HfAsTe (Immm) by r2SCAN+rVV10 (remark: without scattering by electrons; metallic, and in good metals electrons carry most of the heat; the lattice part leaves out scattering by electrons, so may be too high) => lattice thermal conductivity along a at 300 K by the Boltzmann equation in r2SCAN 14.56 W/(m K), lattice thermal conductivity along b at 300 K by the Boltzmann equation in r2SCAN 15.27 W/(m K), lattice thermal conductivity along c at 300 K by the Boltzmann equation in r2SCAN 10.83 W/(m K), mean lattice thermal conductivity with one isotope of each element at 300 K by the Boltzmann equation in r2SCAN 14.28 W/(m K), lattice thermal conductivity in its best direction at 300 K by the Boltzmann equation in r2SCAN 15.27 W/(m K)
NaBO2 (R-3c), temperature: 300 by r²SCAN => lattice thermal conductivity in its best direction at 300 K by the Boltzmann equation in r2SCAN 1.29 W/(m K), mean lattice thermal conductivity with one isotope of each element at 300 K by the Boltzmann equation in r2SCAN 1.30 W/(m K), share of the heat-carrying phonons' scattering that is by four-phonon collisions at 300 K by the Boltzmann equation in r2SCAN 22.2 %, free path beyond which half of the heat is carried at 300 K by the Boltzmann equation in r2SCAN 4.0 nm, lattice thermal conductivity along a at 300 K by the Boltzmann equation in r2SCAN 1.29 W/(m K), lattice thermal conductivity along b at 300 K by the Boltzmann equation in r2SCAN 1.29 W/(m K)
Cu2ZnIn2S5 (C2221), carriers: holes, per-atom: 0.1 by r²SCAN => superconducting temperature with 0.1 holes per atom in r2SCAN 0.0 K, superconducting temperature by anisotropic theory with 0.1 holes per atom in r2SCAN 0.0 K, electron-phonon coupling λ with 0.1 holes per atom in r2SCAN 0.18, logarithmic mean energy of the phonons that couple with 0.1 holes per atom in r2SCAN 13.1 meV
NbSiAs (P4/nmm) by phonons alone in r2SCAN, at 300 K => mean free path of electrons at 300 K in r2SCAN, with any correction for spin-orbit coupling 13.4 nm, phonon-limited resistivity at 300 K in r2SCAN, with any correction for spin-orbit coupling 41.07 μΩ cm
BiScTe3 (R3m) by r2SCAN+rVV10 => exfoliation energy 22.9 meV/Å²
CrP (Pnma) by r2SCAN, with independent particles => film's extinction coefficient k at 193 nm 2.42, film's refractive index n at 193 nm 1.82
Ba3Lu2O5Te (P4/mmm) by r²SCAN => electronic permittivity by r2SCAN 4.68
Li2Cd5O5 (C2/m) by Boltzmann equation in r2SCAN (remark: without scattering by electrons; metallic, and in good metals electrons carry most of the heat; the lattice part leaves out scattering by electrons, so may be too high) => ratio of the best direction's lattice thermal conductivity to the worst's at 300 K by the Boltzmann equation in r2SCAN 2.34, lattice thermal conductivity in its worst direction at 300 K by the Boltzmann equation in r2SCAN 1.67 W/(m K), mean lattice thermal conductivity in r2SCAN at 300 K 2.94 W/(m K)
Cd3TeSe2 (P3m1) by r2SCAN+rVV10 => density 5.67 g/cm³, energy above competing phases 17 meV/atom, cohesive energy 2.62 eV/atom
Ti2Co3Pt3 (Pmmm) by r²SCAN => theoretical band gap 0.00 eV
TiTa6W5 (Immm) by the Boltzmann equation for a metal (r2SCAN, scaled by Ziman's formula, with PBEsol's spin-orbit correction) => phonon-limited resistivity at 77 K by Ziman's formula in r2SCAN, with any correction for spin-orbit coupling 2.31 μΩ cm
calcio-olivine (Ca2SiO4) by r2SCAN, quasi-harmonic to first order => mean linear thermal expansion at 300 K by r2SCAN 7.9 10⁻⁶/K, mean linear thermal expansion from 300 to 1000 K by r2SCAN 9.4 10⁻⁶/K, mean Grüneisen parameter at 300 K by r2SCAN 1.04, thermal pressure coefficient at 300 K by r2SCAN 2.25 MPa/K; vs lab value: Ca2SiO4 (β, P21/c): linear thermal expansion coefficient 14.4 10⁻⁶/K (mean)